- amorphous HfO₂ with 6.7 OH groups/nm², O atom (in C4H10O3P; bonded to H and P; donating an H bond to O) of reacted BuPO3H2 (split into C4H10O3P (on Hf) and H (on O)), adsorbed at a surface density of 0.42 × 10¹⁴ per cm²: r2SCAN+rVV10 (remark: one small patch, and a learned potential made the glass; other products may be lower) O–H bond length 1.02 Å, O–P bond length 1.56 Å, H···O distance of the donated hydrogen bond 1.57 Å, z coordinate relative to the highest non-hydrogen atom of the slab without adsorbate 1.2 Å
- amorphous Ta₂O₅ with 4.7 OH groups/nm², surface O atom (bonded to H and Ta, and to Ta of the adsorbate; level with the adsorbate-free surface's top heavy atom) beside the adsorbed product of the step O-H* + Ta(NMe2)5 → O-Ta(NMe2)4* + HNMe2, adsorbed at a surface density of 0.79 × 10¹⁴ per cm²: r2SCAN+rVV10 (remark: one small patch, and a learned potential made the glass; the surface is metastable, as it has a lower form; the product may have lower forms) O–H bond length 0.96 Å, O–Ta bond length 2.04 Å, O–Ta bond length to the adsorbate 2.32 Å
- clean α-Al₂O₃(11̄02), surface O atom (bonded to H and 3 Al; donating an H bond to S; 0.1 Å above the adsorbate-free surface's top heavy atom) beside reacted EtSH (split into C2H5S (on Al) and H (on O)), adsorbed at a surface density of 0.82 × 10¹⁴ per cm²: r2SCAN+rVV10 (remark: other products may be lower) O–H bond length 1.02 Å, length of the shortest oxygen–aluminum bond 1.85 Å, O-Al bond length (max) 2.15 Å, H···S distance of the donated hydrogen bond 2.04 Å
- Si(111) with a full monolayer of OH in on-top sites, surface O atom (bonded to H and Si, and to Zr of the adsorbate; 0.1 Å below the adsorbate-free surface's top heavy atom; one of 2 alike) beside reacted ZrCl4 (split into Cl3Zr (on O) and Cl (with no bond to the surface)), adsorbed at a surface density of 0.87 × 10¹⁴ per cm²: r2SCAN+rVV10 (remark: an idealized termination; other products may be lower) O–H bond length 0.97 Å, O–Si bond length 1.73 Å, O–Zr bond length to the adsorbate 2.34 Å
- hydroxylated wurtzite ZnO(0001) surface with 5.6 OH per nm² in bridge sites, surface O atom (bonded to H and Zn, and to Si of the adsorbate; 0.6 Å above the adsorbate-free surface's top heavy atom) beside intact adsorbed trisilylamine, adsorbed at a surface density of 0.92 × 10¹⁴ per cm²: r2SCAN+rVV10 (remark: the slab has an unscreened polarization field; at best metastable, as a reacted form is lower; a bond of the surface opens) O–H bond length 0.97 Å, O–Zn bond length 2.06 Å, O–Si bond length to the adsorbate 1.77 Å
- MgO(111) (hydroxylated, bridging OH: 13.1 nm⁻²), surface O atom (bonded to H and 2 Mg, and to Mo of the adsorbate; donating 2 H bonds to O; 0.5 Å above the adsorbate-free surface's top heavy atom) beside intact adsorbed MoO2Cl2, adsorbed at a surface density of 1.09 × 10¹⁴ per cm²: r2SCAN+rVV10 (remark: a bond of the surface opens) O–H bond length 0.98 Å, O–Mg bond length 2.34 Å, O–Mo bond length to the adsorbate 2.09 Å, shortest H···acceptor distance for H-bonds donated to O 2.05 Å
- bare In₀.₅Ga₀.₅As(110) surface, O atom (bonded to H and C; donating an H bond to O) of intact adsorbed acetylacetone (enol), adsorbed at a surface density of 0.69 × 10¹⁴ per cm²: r2SCAN+rVV10 (remark: the alloy is an ordered stand-in) O–H bond length 1.01 Å, O–C bond length 1.32 Å, H···O distance of the donated hydrogen bond 1.54 Å, z coordinate relative to the highest non-hydrogen atom of the slab without adsorbate 1.4 Å
- adsorbate-free hexagonal La₂O₃(0001), O atom (bonded to H and C, and to La of the surface; donating an H bond to O) of intact adsorbed hexafluoroacetylacetone (enol), adsorbed at a surface density of 0.83 × 10¹⁴ per cm²: r2SCAN+rVV10 O–H bond length 1.00 Å, O–C bond length 1.42 Å, adsorbate–substrate bond distance d(O–La) 2.64 Å, H···O distance of the donated hydrogen bond 1.66 Å, z coordinate relative to the highest non-hydrogen atom of the slab without adsorbate 1.8 Å